DFT results

At the DFT-HSE06 level, CaTiIrAl [F-43m] shows a bulk modulus B0 of 135 GPa.
According to PET-MAD-S 1.6 (machine-learned potential), Sc6P4SeS [C2] has a bulk modulus B0 of 89 GPa.